Calculated properties

At the r2SCAN level, TiCuSiP in P4/nmm shows a calculated Eg of 0.00 eV.
According to HSE06, Li11Be2N5 (lithium beryllium nitride) in R3m has a calculated Eg of 2.48 eV.
At the HSE06 level, Sr2ZrGeO6 in P4/mbm shows a calculated Eg of 3.99 eV.
At the HSE06 level, NaLiLu2O4 (sodium lithium lutetium oxide) in R-3m shows a calculated Eg of 5.86 eV.
According to r2SCAN+rVV10, Bi9I2 in P21/m has a calculated Eg of 0.00 eV.
At the HSE06 level, HfMoO7Te in P21/m shows a calculated Eg of 5.14 eV.
At the HSE06 level, Rb2In3Br9 (rubidium indium bromide) in P-3m1 shows a calculated Eg of 1.84 eV.
At the r2SCAN level, Rb2SnO2 (rubidium tin oxide) in P212121 shows a calculated Eg of 2.55 eV.